First-principles data

1. full-Heusler TaFe2Al (Fm-3m), +1.6% biaxial strain in the (110) plane: r²SCAN strain-induced change in total energy 9.636 meV atom⁻¹, mean in-plane stress (negative in compression) 7.556 GPa
2. zinc-blende SiGe (F-43m), +3.6% biaxial strain in the (111) plane: PET-OMAD-S (machine-learned potential) strain-induced change in total energy 28.24 meV atom⁻¹, mean in-plane stress (negative in compression) 5.563 GPa
3. alpha-Ti, uniaxially strained by +2% along [0001], zero transverse strain: GFN1-xTB (tight binding) strain-induced change in total energy 6.187 meV atom⁻¹, axial stress under uniaxial loading (tensile positive) 4.315 GPa
4. rock-salt AgCl (Fm-3m, no. 225), uniaxially strained by -1.6% along [111]: PET-OMAD-S (machine-learned potential) strain-induced change in total energy 0.246 meV atom⁻¹, axial stress under uniaxial loading (tensile positive) -0.228 GPa
5. AgCs3Te (P6_3/m, no. 176), uniaxially strained by -1.5% along [0001]: GGA-PBEsol strain-induced change in total energy 1.028 meV atom⁻¹, axial stress under uniaxial loading (tensile positive) -0.427 GPa
6. Tl2Ba2O5 (Ima2, no. 46), under biaxial strain of +2.4% in the (001) plane: r2SCAN+SOC strain-induced change in total energy 9.039 meV atom⁻¹, mean in-plane stress (negative in compression) 3.245 GPa
7. NbKO3 (Amm2, no. 38), under biaxial strain of +1.6% in the (010) plane: r2SCAN+D3(BJ)-ATM strain-induced change in total energy 6.820 meV atom⁻¹, mean in-plane stress (negative in compression) 5.139 GPa
8. HgAu2SiS3Te (Cm, no. 8), under biaxial strain of +2.25% in the (001) plane: B3PW91 strain-induced change in total energy 2.630 meV atom⁻¹, mean in-plane stress (negative in compression) 0.738 GPa